First-principles data

transition-state theory on r2SCAN+rVV10 (no better than guessing on published processes) predicts that the initial uptake of SiH4 with no inhibitor on bare Si(100)-p(2x2) slab with buckled dimers compared with an amorphous HfO2 slab terminated by 6.7 OH per nm² (precursor partial pressure 10 Pa) (remark: this method missed its lab check on sticking probabilities; first steps on ideal surfaces, not a film's selectivity; one patch of a glass that a learned potential made; this approach missed its lab check on selectivity) has a log10 of the uptake rate on bare Si over that on HfO2 (400 °C) of 4.6, a log10 of the uptake rate on bare Si over that on HfO2 (500 °C) of 4.0 and a log10 of the uptake rate on bare Si over that on HfO2 (600 °C) of 2.7.